DFT results

otherwise H-covered Si(111), reaction SnCl4(g) → SnCl3* + Cl* (dissociative adsorption) at two neighbouring top atoms (bare Si and bare Si), 1.15 nm² cell / r2SCAN+rVV10 / new Sn-Si bond length in the product: 2.61 Å / new Cl-Si bond length in the product: 2.08 Å